Q: What does DFT (r2SCAN) give for the (201) surface of Mn2CoB2 (space group P4/mbm)?
A: The surface energy per unit area is 2.65 J/m^2.

Q: What does DFT (r2SCAN) give for the (110) facet of Ti3Pd2 (space group P4/mmm)?
A: The E_vac − E_F is 4.03 eV.

Q: What does G0W0 from r2SCAN give for BeAl2SiN4 (space group Pmn21)?
A: The theoretical direct–fundamental quasiparticle gap difference (G₀W₀, electron–hole interaction neglected) is 0.04 eV.

Q: What does DFT (r2SCAN) give for HfZr5N4 (space group C2/m)?
A: The V/N is 14.5 Å^3/atom.

Task: estimate the DFT (r2SCAN) result for RbBa2I5 (space group P21/c).
Answer: magnetic moment 0.00 Bohr magnetons per atom

Q: What does DFT (r2SCAN) give for LiSi3P3 (space group Pbam)?
A: The mass density is 2.07 g/cc, the decomposition energy ΔE_d (compound minus competing phases) is 25 meV/atom and the atomisation energy per atom is 3.98 eV/atom.

Task: estimate the hybrid DFT (HSE06) result for Ba4Mg(CN2)4F2 (space group P21/c).
Answer: theoretical smallest direct gap 4.98 eV

Q: What does r2SCAN+U give for MoF3 (space group R-3c)?
A: The E_form is -2.79 eV/atom.